Computed values

Cu2O(100) with 5.6 bridging OH per nm² (a model of copper's native oxide) versus amorphous Si3N4 with 4.3 NH2 and 4.3 NH per nm², initial uptake of MoF6 with no inhibitor, precursor at 10 Pa; transition-state theory on HSE06-D3(BJ)//r2SCAN+rVV10 (no better than guessing on published processes) (remark: r2SCAN+rVV10 missed its lab check on sticking probabilities; first steps on ideal surfaces, not a film's selectivity; one patch of a glass that a learned potential made; the slab has a lower form; this approach missed its lab check on selectivity); log10 of the uptake rate on oxidised Cu over that on Si3N4 (250 °C) 0.7; log10 of the uptake rate on oxidised Cu over that on Si3N4 (400 °C) 1.6; log10 of the uptake rate on oxidised Cu over that on Si3N4 (550 °C) 2.2